{"formula": "La₃Pd₄Ge₄", "sg": "Immm, orthorhombic", "case": "r2SCAN structure, axes a < b < c", "xc": "r2SCAN+SOC", "G/A (ballistic) across (001) [×10¹⁵ S/m²]": 0.252, "G/A (ballistic) across (100) [×10¹⁵ S/m²]": 0.511, "G/A (ballistic) across (010) [×10¹⁵ S/m²]": 0.419, "G/A (ballistic) across (110) [×10¹⁵ S/m²]": 0.471, "G/A (ballistic) across (101) [×10¹⁵ S/m²]": 0.509, "G/A (ballistic) across (011) [×10¹⁵ S/m²]": 0.417}
{"formula": "Zr₉Ni₁₁", "sg": "I4/m, tetragonal", "case": "r2SCAN structure", "xc": "HSE06", "G/A (ballistic) across (001) [×10¹⁵ S/m²]": 0.255, "G/A (ballistic) across (100) [×10¹⁵ S/m²]": 0.265, "G/A (ballistic) across (110) [×10¹⁵ S/m²]": 0.263, "G/A (ballistic) across (101) [×10¹⁵ S/m²]": 0.263, "G/A (ballistic) across (111) [×10¹⁵ S/m²]": 0.262}
{"formula": "La₃Ni₄Si₄", "sg": "Immm, orthorhombic", "case": "r2SCAN structure, axes a < b < c", "xc": "LAK", "G/A (ballistic) across (111) [×10¹⁵ S/m²]": 0.505}
{"formula": "LaAu₂Si₂", "sg": "I4/mmm, tetragonal", "case": "r2SCAN structure", "xc": "r2SCAN+SOC", "G/A (ballistic) across (001) [×10¹⁵ S/m²]": 0.427, "G/A (ballistic) across (100) [×10¹⁵ S/m²]": 0.419, "G/A (ballistic) across (110) [×10¹⁵ S/m²]": 0.410, "G/A (ballistic) across (101) [×10¹⁵ S/m²]": 0.425, "G/A (ballistic) across (111) [×10¹⁵ S/m²]": 0.417}
{"formula": "YIrSi", "sg": "Pnma, orthorhombic", "case": "r2SCAN structure, axes b < a < c", "xc": "PBEsol", "G/A (ballistic) across (111) [×10¹⁵ S/m²]": 0.309}
{"formula": "CsCl-type MgPd", "case": "r2SCAN structure", "xc": "r2SCAN", "remark": "the lattice has imaginary phonons at 295 K in one or more functionals", "G/A (ballistic) across (001) [×10¹⁵ S/m²]": 0.876, "G/A (ballistic) across (110) [×10¹⁵ S/m²]": 0.920, "G/A (ballistic) across (111) [×10¹⁵ S/m²]": 0.995}
{"formula": "BaNi₁₂B₆", "sg": "R3̄m, rhombohedral", "case": "r2SCAN structure", "xc": "r2SCAN+SOC", "G/A (ballistic) across (0001) [×10¹⁵ S/m²]": 0.418, "G/A (ballistic) across (101̄0) [×10¹⁵ S/m²]": 0.486, "G/A (ballistic) across (112̄0) [×10¹⁵ S/m²]": 0.477, "G/A (ballistic) across (101̄1) [×10¹⁵ S/m²]": 0.446}
{"formula": "rock-salt ZrP", "xc": "PBEsol", "remark": "not checked against measurements", "G/A (ballistic) across (001) [×10¹⁵ S/m²]": 0.696, "G/A (ballistic) across (110) [×10¹⁵ S/m²]": 0.799, "G/A (ballistic) across (111) [×10¹⁵ S/m²]": 0.847, "⟨G/A⟩ in the ballistic limit, averaged over all plane normals [×10¹⁵ S/m²]": 0.795}